(110) SrHfPd2 surface [P4/mmm], thickness t = 4.8 Å by TM (remark: doubtful: it includes the strain energy of another functional's geometry) → E_surf 1.11 J m-2
ordered YSc0.5In0.5N2 [Pmm2], Cd(In), 1 in every 4 substituted by optB88-vdW (remark: doubtful: the moment doesn't fit the electron count, so bands are partly filled on this k-mesh) → net spin magnetization integrated over the cell 0.529 μ_B, largest on-site spin moment 0.066 μ_B
ordered In0.75Ga0.25Se [Pm] by r2SCAN+D3(BJ) → atomic volume 28.2 Å³/atom
HfSn3S8 [Pm], V(S) (q = 0) (site 4 of 8), 24-atom cell, chemical potentials of the pure elements by MACE-MPA-0+D3(BJ) (machine-learned potential) → defect formation enthalpy ΔHf 1.90 eV